Computed values

At the BLYP level, InGaAl2N4 in P1 (remark: doubtful: it includes the strain energy of another functional's geometry) shows a ΔH_f of -0.93 eV per atom.